La2Pd4GaSn3 (P-4m2) / r2SCAN / quadrupole coupling size (Ga) 15.5 MHz / highest NQR line (Ga) 7.77 MHz
NdPSe4 (P-1) / r²SCAN+rVV10 shifted to the HSE06 gap (remark: 4f levels left out) / theoretical onset above band gap 0.46 eV / onset of direct absorption at 10 per μm 3.09 eV / direct absorption at 589 nm 0.41 per μm / efficiency of an ideal solar cell 0.5 μm thick by direct absorption 13.6 %